Simulation summary

At the r2SCAN+rVV10 level, a ferroelectric Pca2_1 Hf0.5Zr0.5O2(111) film sandwiched between Ru(0001) electrodes under short-circuit conditions (6 cation planes thick, ordered alloy, hcp Ru strained to fit the film, abrupt single-domain model, polarization counted from cubic fluorite, polarized from bottom to top, with one added O atom just above cation plane 1 from the bottom (by its place in the cubic fluorite), one per 45 Å², neutral cell) (remark: not checked against measurements; the defect is spread over several sites) shows a formation energy of the added O (relative to O2 at 0 K, uncorrected) of -1.88 eV, a number of electrons that the defect gives the bottom electrode's own atoms (Bader) of -0.68, a number of electrons that the defect gives the top electrode's own atoms (Bader) of -0.08 and a Bader charge of the added O of -1.30 e.